Calculated properties

We ran DFT-r2SCAN on Ce1 Co4 Eu1 Si4 (P4/mmm, No. 123) and found that its states at the Fermi level per eV per atom of its element (Ce 5d) is 0.78, its states at the Fermi level per eV per atom of its element (Ce 4f) is 0.39, its states at the Fermi level per eV per atom of its element (Eu 5d) is 0.40, its states at the Fermi level per eV per atom of its element (Eu 4f) is 0.74, its states at the Fermi level per eV per atom of its element (Co 3d) is 0.61 and its states at the Fermi level per eV per atom of its element (Si 3p) is 0.28.

When La2Nb2O5S2 (I4/mmm) is calculated with DFT-r2SCAN, the states at the Fermi level per eV per atom of its element (La 5d) is 0.054, the states at the Fermi level per eV per atom of its element (La 4f) is 0.050, the states at the Fermi level per eV per atom of its element (Nb 4d) is 0.79, the states at the Fermi level per eV per atom of its element (O 2p) is 0.052 and the states at the Fermi level per eV per atom of its element (S 3p) is 0.012.

When Cu1 Ge3 Y1 (P2/m, No. 10) is calculated with DFT-r2SCAN, the states at the Fermi level per eV per atom of its element (Y 4d) is 0.27, the states at the Fermi level per eV per atom of its element (Cu 3d) is 0.060, the states at the Fermi level per eV per atom of its element (Ge 4s) is 0.040 and the states at the Fermi level per eV per atom of its element (Ge 4p) is 0.14.

We ran DFT-r2SCAN on Cu2 Ga5 Sc5 (C2/m, No. 12) and found that its states at the Fermi level per eV per atom of its element (Sc 3d) is 0.62, its states at the Fermi level per eV per atom of its element (Cu 3d) is 0.095, its states at the Fermi level per eV per atom of its element (Ga 4s) is 0.016 and its states at the Fermi level per eV per atom of its element (Ga 4p) is 0.29.

When Co1 Ge4 Pd1 Y2 (Amm2, No. 38) is calculated with DFT-r2SCAN, the states at the Fermi level per eV per atom of its element (Y 4d) is 0.45, the states at the Fermi level per eV per atom of its element (Co 3d) is 0.70, the states at the Fermi level per eV per atom of its element (Pd 4d) is 0.18, the states at the Fermi level per eV per atom of its element (Ge 4s) is 0.042 and the states at the Fermi level per eV per atom of its element (Ge 4p) is 0.22.

When V2Rh5Ga (Pbam) is calculated with DFT-r2SCAN, the states at the Fermi level per eV per atom of its element (V 3d) is 1.60, the states at the Fermi level per eV per atom of its element (Rh 4d) is 0.58, the states at the Fermi level per eV per atom of its element (Ga 4s) is 0.020 and the states at the Fermi level per eV per atom of its element (Ga 4p) is 0.10.

When Ca3 Pd7 Zn2 (R3̄m, No. 166) is calculated with DFT-r2SCAN, the states at the Fermi level per eV per atom of its element (Ca 3d) is 0.21, the states at the Fermi level per eV per atom of its element (Pd 4d) is 0.21 and the states at the Fermi level per eV per atom of its element (Zn 3d) is 0.007.

When Au5 La3 (Fdd2, No. 43) is calculated with DFT-r2SCAN, the states at the Fermi level per eV per atom of its element (La 5d) is 0.98, the states at the Fermi level per eV per atom of its element (La 4f) is 0.11 and the states at the Fermi level per eV per atom of its element (Au 5d) is 0.055.

We ran DFT-r2SCAN on MoIr3 (P63/mmc) and found that its states at the Fermi level per eV per atom of its element (Mo 4d) is 0.64 and its states at the Fermi level per eV per atom of its element (Ir 5d) is 0.45.

When Mn1 Sn1 (P6/mmm, No. 191) is calculated with DFT-r2SCAN, the states at the Fermi level per eV per atom of its element (Mn 3d) is 0.49, the states at the Fermi level per eV per atom of its element (Sn 5s) is 0.026 and the states at the Fermi level per eV per atom of its element (Sn 5p) is 0.26.

We ran DFT-r2SCAN on Ag1 Co4 La8 (C2/m, No. 12) and found that its states at the Fermi level per eV per atom of its element (La 5d) is 0.86, its states at the Fermi level per eV per atom of its element (La 4f) is 0.059, its states at the Fermi level per eV per atom of its element (Co 3d) is 0.30 and its states at the Fermi level per eV per atom of its element (Ag 4d) is 0.059.

When Au6 Ba1 Mg12 (R3̄m, No. 166) is calculated with DFT-r2SCAN, the states at the Fermi level per eV per atom of its element (Ba 5d) is 1.17 and the states at the Fermi level per eV per atom of its element (Au 5d) is 0.033.

When L10 CoNi (P4/mmm, No. 123) is calculated with DFT-r2SCAN, the states at the Fermi level per eV per atom of its element (Co 3d) is 0.65 and the states at the Fermi level per eV per atom of its element (Ni 3d) is 0.41.

When La1 P1 Ru2 Si1 (I4mm, No. 107) is calculated with DFT-r2SCAN, the states at the Fermi level per eV per atom of its element (La 5d) is 0.69, the states at the Fermi level per eV per atom of its element (La 4f) is 0.082, the states at the Fermi level per eV per atom of its element (Ru 4d) is 0.42, the states at the Fermi level per eV per atom of its element (Si 3p) is 0.20 and the states at the Fermi level per eV per atom of its element (P 3p) is 0.18.

When Au1 Ga2 Pd6 (Fmmm, No. 69) is calculated with DFT-r2SCAN, the states at the Fermi level per eV per atom of its element (Pd 4d) is 0.28, the states at the Fermi level per eV per atom of its element (Au 5d) is 0.13, the states at the Fermi level per eV per atom of its element (Ga 4s) is 0.096 and the states at the Fermi level per eV per atom of its element (Ga 4p) is 0.26.

We ran DFT-r2SCAN on Pd1 Sc1 Zn4 (F4̄3m, No. 216) and found that its states at the Fermi level per eV per atom of its element (Sc 3d) is 1.66, its states at the Fermi level per eV per atom of its element (Pd 4d) is 0.52 and its states at the Fermi level per eV per atom of its element (Zn 3d) is 0.019.